Within DFT (PBE), YSnP2 (P4/nmm) is found to have a volume of 23 A^3/atom.
Within HSE06 hybrid DFT, RbAlH2 (Cmcm) is found to have a formation energy from the elements of -0.2 eV atom⁻¹.
Mn$_{2}$OICl (I4mm) was studied in r2SCAN meta-GGA, where its D$_{calc}$ equals 4.20 g/cm³, its energy above the lowest-energy combination of other phases equals 93 meV atom⁻¹ and its cohesive energy of the solid equals 3.77 eV atom⁻¹.
CaZn3S4 (P-43m) was studied in r2SCANh, where its total magnetic moment per atom equals 0.0 μ_B/atom.
Within r2SCAN+rVV10, ErHTe (P$\bar{6}$m2) is found to have a D$_{calc}$ of 8.80 g/cm³ and an energy above the lowest-energy combination of other phases of -95 meV atom⁻¹.
GdW$_{3}$C$_{4}$ (R3m) was studied in r2SCAN meta-GGA, where its formation energy from the elements equals 0.0 eV atom⁻¹.
LiNiAsO4 (Imma) (element: Li) was studied in r2SCAN+U, where its calculated E$_{g}$ (Li fully extracted) equals 0.00 eV.
Within r2SCAN meta-GGA, Hf$_{2}$VCo$_{5}$B$_{2}$ (P4/mbm) is found to have a formation energy from the elements of -0.4 eV atom⁻¹.